Within HSE06 with spin–orbit coupling, Sr3In2P4 in Pnnm is found to have a thermoelectric power of the undoped crystal at 600 K with density-of-states scattering of -1024 μV K⁻¹. D024 TiPt3 in P63/mmc was studied in r²SCAN with spin–orbit coupling (remark: The undoped crystal's own electrons and holes change the coefficient by 10 μV/K or more up to 10²¹ per cm³ at 300 K, up to 10²¹ at 600 K and up to 10²¹ at 900 K, and the second set's often at heavier doping and lower temperature too. Those values, of which some even have their sign reversed, hang on the overlap, and on giving electrons and holes the same relaxation time), where its thermoelectric power of the undoped crystal at 300 K with density-of-states scattering equals 1 μV K⁻¹.